{"formula": "wurtzite aluminum nitride", "sg": "P6₃mc", "case": "Y at the Al position paired with Ca at the Al position, charge +1, spin 1, about Cs symmetry, nucleus: Al with 4 N at 1.86 to 1.90 Å, 1.9 Å from the atom with the most spin, mean of 2 alike", "xc": "r2SCAN on HSE06 geometries", "remark": "the isotropic part lacks core polarization", "isotropic hyperfine parameter a for ²⁷Al [MHz]": -12.8, "²⁷Al anisotropic hyperfine constant b (A∥ = a + 2b) [MHz]": 0.32}